FeB-type TiB | r2SCAN | absorption of a small sphere in water (400 to 700 nm): 13 μm²/μm³ | absorption of a small sphere in water (700 to 1350 nm): 6.5 μm²/μm³
monoclinic Y₆Au₂TeSe₃ [No. 12] | r2SCAN+rVV10 | absorption of a small sphere in water (400 to 700 nm): 25 μm²/μm³ | absorption of a small sphere in water (700 to 1350 nm): 9.7 μm²/μm³